Simulation summary

compound; symmetry; case; method; theoretical E_gap [eV]
trigonal Al3PSb2; P3m1; -0.8% uniaxial deformation along [0001]; mTASK; 1.8